bare Si(001)-2×1, band of the scissor of BH2 bonded to Si (one mode per cell) at the reacting site after the step BH3(g) → BH2* + H* (at the two atoms of one dimer (bare Si and bare Si)), 2.4 nm² cell
functional: r2SCAN+rVV10
remark: not checked against measurements; this method's intensities are noisy on Si and Ge, and weak ones by twofold or more; the product may have lower forms
out-of-plane IR intensity per cell: 15 km/mol

amorphous SiO2 with 4.1 OH per nm², band of the rock of CH3 bonded to Si (the highest in wavenumber of 3 such; 2 modes per cell) at the reacting site after the step O-H* + SiMe3Cl → O-SiMe2Cl* + CH4, 1.5 nm² cell
functional: r2SCAN+rVV10
remark: not checked against measurements; one small patch, and a learned potential made the glass; the product may have lower forms
out-of-plane IR intensity per cell: 41 km/mol